First-principles data

am-Ga2O3, O atom (bonded to 3 Ga; 2.67 Å from the defect) (the lower in coupling of 2 such) at an O vacancy holding two H (charge 0; as two H on metals; the missing O was bonded to 3 Ga; nearest metals Ga at 1.8 Å, Ga at 1.8 Å, Ga at 2.5 Å, Ga at 3.1 Å and Ga at 3.5 Å)
functional: HSE06 on r²SCAN geometries
remark: such values missed their lab check; a learned potential made the glass
¹⁷O QCC (C_Q): -6.27 MHz

tetragonal (P42/nmc) ZrO2 with Al on 6.25% of the cation sites and F on 3.12% of the anion sites, stress-free, one quasi-random Zr30Al2O62F2 cell
functional: r2SCAN meta-GGA
remark: not checked against measurements
average high-frequency dielectric constant ε∞: 4.89

anatase TiO2 (112) (bulk I41/amd, free-standing slab, 6 cation layers), in-plane lattice relaxed, with areas as cut, bare
functional: HSE06 on r²SCAN+rVV10 geometries
remark: not checked against measurements; the k-mesh can miss a band edge
electron affinity from the bulk CBM, averaged over both surfaces: 5.30 eV

Si–Ge oxidation by H2O2(aq) in SiGe modeled as the SiH(SiH3)2-GeH3 cluster, 3 further explicit waters, etchant at 1 mol/L, multistep oxidation
functional: ωB97M-V/C-PCM//B3LYP-D4
remark: this method missed its lab check; the change with temperature is unreliable; ωB97M-V's barriers for Ge and SiGe are far above those from measured etch rates
log10 k (Eyring, per bond, k in s⁻¹, 80 °C, 1 M etchant): -10.2

gaseous SnMe3(dmp), name: (3-dimethylaminopropyl)trimethyltin
functional: binary-encounter-Bethe (BEB) theory on Hartree-Fock orbitals with an ωB97M-V threshold
remark: not checked against measurements
total EI cross section (10 eV): 0.339 Å²
total EI cross section (12 eV): 1.39 Å²
total EI cross section (15 eV): 3.70 Å²
total EI cross section (20 eV): 10.1 Å²
total EI cross section (30 eV): 19.4 Å²
total EI cross section (50 eV): 26.9 Å²

gas-phase dissociation SiH3(OtBu)⁺ → SiH2(OtBu) + H⁺
functional: ωB97M-V//ωB97X-D3(BJ)
remark: not checked against measurements
dissociation energy at 0 K: 7.90 eV

amorphous In-Zn oxide (In:Zn = 1:1), O atom (bonded to 2 In and 2 Zn; 3.75 Å from the defect) at an O vacancy holding two H (charge +2; as one H on metal and a hydroxyl; the missing O was bonded to 4 In; nearest metals In at 1.9 Å, In at 2.2 Å, In at 2.3 Å, In at 2.3 Å and Zn at 3.5 Å)
functional: r2SCAN meta-GGA
remark: not checked against measurements; a learned potential made the glass; without the cell's charged background, about 0.2 eV higher per unit of positive charge; with the core hole its sign may differ
initial-state O 1s core-level binding energy shift relative to the O average in the defect-free film: 0.03 eV
initial-state O 1s core-level binding energy shift relative to the same atom in the defect-free structure: 0.33 eV

Sc_Ga + V_N complex at the (21-30)-plane 180° domain wall in wurtzite GaN, an IDB* with a kink every 2½ cells, whose step moves those kinks, charge +1, defect at (0.333, 0.667, 0) and (0.333, 0.667, -0.5) of the non-polar parent's cell, one defect per 87 Å² of wall
functional: LDA on r²SCAN+rVV10 geometries
remark: not checked against measurements; uncorrected for its images' field, which can attract the wall
defect–domain-wall binding energy (positive = attractive): 0.432 eV
abs(ΔE) between the two domains: 0.056 eV

H-covered Si(001)-2×1, with its top three layers of Ge, reaction H* + H* → H2(g) (recombinative desorption; both atoms leave one Ge atom) with both atoms from the first of two neighbouring top atoms that aren't dimerised (GeH-H and GeH-H), 2.36 nm² cell
functional: r²SCAN+rVV10
remark: this method missed its lab check on barriers
E_act: 1.66 eV
reverse activation energy from the adsorbed products: 0.59 eV

Ru (P63/mmc, No. 194), alternating A- and B-type close-packed steps on the (0001) surface, unreconstructed, one layer high
functional: GGA-PBEsol
remark: the same calculation in r2SCAN+rVV10 missed its lab check; not converged with the slab's thickness or the k-mesh
E_step per unit length (extrapolated to L → ∞ from terrace widths L = 4.7–14.0 Å): 227.8 meV/Å

amorphous HfO2 with 6.7 F per nm², reaction Hf* + 4 F* + Hhfac(g) → Hf vacancy + HfF3(hfac)(g) + HF(g) at a top Hf atom (originally bonded to 5 F and 1 O), 1.19 nm² cell
functional: r²SCAN+rVV10
remark: this method missed its lab check on which materials etch; one patch of a glass that a learned potential made; the surface is metastable, as it has a lower form
ΔE_overall per atom removed: 4.18 eV

amorphous oxide with a metal composition of In:Ga:Zn = 1:3:6, Zn atom (neighbours O at 1.89, 2.06 and 2.07 Å; nearest metal Zn at 2.64 Å; 1.95 Å from the defect) with the most spin in its sphere at an O vacancy (charge +1; the missing O was bonded to 4 Zn; nearest metals Zn at 1.9 Å, Zn at 2.0 Å, Zn at 2.8 Å, Zn at 2.9 Å and Zn at 3.2 Å)
functional: r2SCAN meta-GGA
remark: not checked against measurements; a learned potential made the glass; the isotropic part lacks core polarization; this form is never the stable one in HSE06
isotropic part of the ⁶⁷Zn hyperfine interaction: 382 MHz
zinc-67 principal hyperfine parameter A of smallest magnitude: 370 MHz
intermediate-magnitude principal value of the ⁶⁷Zn hyperfine tensor: 373 MHz
largest-magnitude principal value of the ⁶⁷Zn hyperfine tensor: 403 MHz